Q: What does HSE06 on r2SCAN geometries give for an O atom (bonded to 2 In and 1 Ga; 3.84 Å from the defect) at an O vacancy (charge +2; the missing O was bonded to 3 In and 1 Zn; nearest metals Zn at 1.7 Å, In at 2.2 Å, In at 2.3 Å, Ga at 3.1 Å and Ga at 3.3 Å) in amorphous InGaZnO4 (a-InGaZnO4) (remark: such values missed their lab check; a learned potential made the glass; includes a lasting rearrangement of the glass)?
A: The ¹⁷O NMR quadrupolar coupling parameter C_Q is 4.65 MHz.